Simulation summary

Mn2O3(OH) (space group Pmc21) | r2SCAN+U | electron density of states mass 7.8 m_e | effective density of conduction states at 300 K 5.5e+20 per cm³ | distance to the next conduction band of its spin 0.10 eV | hole mass 4.0 m_e | hole density of states mass 4.2 m_e | effective density of valence states at 300 K 2.1e+20 per cm³
Rb2AgBrF3 (space group Amm2) | r2SCAN | electron density of states mass 14 m_e | effective density of conduction states at 300 K 1.3e+21 per cm³ | distance to the next conduction band of its spin 2.89 eV | hole mass 1.6 m_e | hole density of states mass 7.4 m_e | effective density of valence states at 300 K 5.1e+20 per cm³
calcium iron nitride (Ca3Fe3N5) (space group P-1) | r2SCAN | electron density of states mass 3.6 m_e | effective density of conduction states at 300 K 1.7e+20 per cm³ | distance to the next conduction band of its spin 0.00 eV | hole mass 6.1 m_e | hole density of states mass 6.1 m_e | effective density of valence states at 300 K 3.8e+20 per cm³
Ho2Ti2O7 pyrochlore | r2SCAN | electron density of states mass 1.8 m_e | effective density of conduction states at 300 K 5.9e+19 per cm³ | distance to the next conduction band 0.00 eV | hole mass 1.3 m_e | hole density of states mass 5.3 m_e | effective density of valence states at 300 K 3e+20 per cm³
CH4N2S (space group Pmc2_1) | r2SCAN+rVV10 | electron density of states mass 2.9 m_e | effective density of conduction states at 300 K 1.2e+20 per cm³ | distance to the next conduction band 0.23 eV | hole mass 1.7 m_e | hole density of states mass 2.9 m_e | effective density of valence states at 300 K 1.2e+20 per cm³
cesium potassium mercury bromide (CsK2HgBr5) (space group Immm) | r2SCAN+rVV10 | electron density of states mass 0.62 m_e | effective density of conduction states at 300 K 1.2e+19 per cm³ | distance to the next conduction band 2.80 eV | hole mass 1.1 m_e | hole density of states mass 2.9 m_e | effective density of valence states at 300 K 1.2e+20 per cm³
barium manganese indium sulfide (Ba2MnInS5) (space group Cmc2_1) | r2SCAN+rVV10 | electron density of states mass 3.1 m_e | effective density of conduction states at 300 K 1.4e+20 per cm³ | distance to the next conduction band of its spin 0.13 eV | hole mass 5.2 m_e | hole density of states mass 8.3 m_e | effective density of valence states at 300 K 6e+20 per cm³
BaSrSiSe4 (space group P21/m) | r2SCAN+rVV10 | electron density of states mass 1.2 m_e | effective density of conduction states at 300 K 3.4e+19 per cm³ | distance to the next conduction band 0.15 eV | hole mass 0.78 m_e | hole density of states mass 1.5 m_e | effective density of valence states at 300 K 4.5e+19 per cm³
CuAlSeS (space group I2_12_12_1) | r2SCAN | electron density of states mass 0.24 m_e | effective density of conduction states at 300 K 2.9e+18 per cm³ | distance to the next conduction band 0.45 eV | hole mass 1.3 m_e | hole density of states mass 1.4 m_e | effective density of valence states at 300 K 4.2e+19 per cm³
Na3CmI6 (space group C2) | r2SCAN+rVV10 | electron density of states mass 21 m_e | effective density of conduction states at 300 K 2.4e+21 per cm³ | distance to the next conduction band of its spin 0.07 eV | distance to the conduction bottom of the other spin 0.77 eV | hole mass 1.5 m_e | hole density of states mass 1.3 m_e
thallium copper thorium selenide (TlCuThSe3) (space group Cmcm) | r2SCAN+rVV10 | electron density of states mass 1.7 m_e | effective density of conduction states at 300 K 5.5e+19 per cm³ | distance to the next conduction band 0.00 eV | hole mass 1.5 m_e | hole density of states mass 1.7 m_e | effective density of valence states at 300 K 5.6e+19 per cm³
LiBaLaBr6 (space group P-31c) | r2SCAN+rVV10 | electron density of states mass 45 m_e | effective density of conduction states at 300 K 7.7e+21 per cm³ | distance to the next conduction band 0.00 eV | hole mass 5.5 m_e | hole density of states mass 12 m_e | effective density of valence states at 300 K 1e+21 per cm³
Tl2CdSnO6 (space group R3) | r2SCAN | electron density of states mass 0.13 m_e | effective density of conduction states at 300 K 1.2e+18 per cm³ | distance to the next conduction band 3.65 eV | hole mass 3.3 m_e | hole density of states mass 5.1 m_e | effective density of valence states at 300 K 2.9e+20 per cm³
HoMoO4Br (space group P-1) | r2SCAN | electron density of states mass 1.8 m_e | effective density of conduction states at 300 K 6.1e+19 per cm³ | distance to the next conduction band 0.13 eV | hole mass 1.2 m_e | hole density of states mass 5.7 m_e | effective density of valence states at 300 K 3.5e+20 per cm³
calcium titanium oxide (Ca4Ti4O11) (space group P1) | r2SCAN+U | electron density of states mass 1.8 m_e | effective density of conduction states at 300 K 5.9e+19 per cm³ | distance to the next conduction band of its spin 0.20 eV | hole mass 9.6 m_e | hole density of states mass 7.2 m_e | effective density of valence states at 300 K 4.8e+20 per cm³